Calculated properties

| Compound | Space group | System | Functional | Remark | Result |
|---|---|---|---|---|---|
| In3GaP4 | Amm2 | -1.5% biaxial strain in the (001) plane | PET-MAD-S 1.6 (machine-learned potential) | - | E(ε) − E(0) 3.210 meV atom⁻¹; mean in-plane normal stress in the tension-positive convention -1.432 GPa |
| PdNiSi | #189 | +4.5% [0001] uniaxial strain | PET-OMat-S (machine-learned potential) | - | E(ε) − E(0) 8.185 meV atom⁻¹; uniaxial normal stress (compression negative) 4.928 GPa |
| ordered Hf0.2Ti0.8N | #166 | -1.5% [11-20] uniaxial strain | SevenNet-l3i5 (machine-learned potential) | - | E(ε) − E(0) 2.328 meV atom⁻¹; uniaxial normal stress (compression negative) -4.988 GPa |
| PtPd5Si3 | Amm2 | +2.25% uniaxial strain along [001] | SevenNet-0 (machine-learned potential) | - | E(ε) − E(0) 1.490 meV atom⁻¹; uniaxial normal stress (compression negative) 1.452 GPa |
| Pb4SnS2Te3 | #12 | +1% biaxial (001) strain at constant perpendicular cell length | PET-OMat-S (machine-learned potential) | - | E(ε) − E(0) 1.975 meV atom⁻¹; mean in-plane normal stress in the tension-positive convention 0.975 GPa |
| MgCo2O4 | #59 | biaxial ε∥ = -1.2%, (100) plane | r2SCAN+rVV10 | - | E(ε) − E(0) 3.363 meV atom⁻¹; mean in-plane normal stress in the tension-positive convention -4.857 GPa |
| NaBiS2 | I41/amd | -1.2% uniaxial strain along [100] | MACE-MPA-0 (machine-learned potential) | - | E(ε) − E(0) 1.217 meV atom⁻¹; uniaxial normal stress (compression negative) -1.374 GPa |
| CuGaSi | #129 | biaxial ε∥ = -3%, (001) plane | PBE | doubtful | E(ε) − E(0) 6.998 meV atom⁻¹ |
| CuIn2Sn2 | #15 | -4.5% uniaxial deformation along [010], cell otherwise fixed | PBEsol | - | E(ε) − E(0) 18.80 meV atom⁻¹ |
| antifluorite Li2Te | - | +0.75% [001] uniaxial strain | PBEsol+D3(BJ) | - | E(ε) − E(0) 0.146 meV atom⁻¹; uniaxial normal stress (compression negative) 0.302 GPa |
| CaMg2As2 | #164 | biaxial ε∥ = +0.8%, (0001) plane | PBE | - | E(ε) − E(0) 1.091 meV atom⁻¹; mean in-plane normal stress in the tension-positive convention 0.929 GPa |
| Ca2ZnN2 | I4/mmm | +1.2% uniaxial strain along [110] | PBE | - | E(ε) − E(0) 0.838 meV atom⁻¹; uniaxial normal stress (compression negative) 1.381 GPa |
| Cd3S2Se | #156 | biaxial ε∥ = -3%, (10-10) plane | Stillinger-Weber (force field) | - | E(ε) − E(0) 18.76 meV atom⁻¹; mean in-plane normal stress in the tension-positive convention -4.023 GPa |
| Li2NbBiO6 | #148 | biaxial ε∥ = +3%, (0001) plane | SevenNet-0 (machine-learned potential) | - | E(ε) − E(0) 11.30 meV atom⁻¹; mean in-plane normal stress in the tension-positive convention 4.991 GPa |
| Ru2Rh3CoAl6 | Pmmm | -1% uniaxial strain along [001] | MACE-MPA-0 (machine-learned potential) | - | E(ε) − E(0) 1.273 meV atom⁻¹; uniaxial normal stress (compression negative) -3.078 GPa |
| Zr4Co7Ge6 | #229 | -1.5% [001] uniaxial strain | MACE-MPA-0 (machine-learned potential) | - | E(ε) − E(0) 2.180 meV atom⁻¹; uniaxial normal stress (compression negative) -3.188 GPa |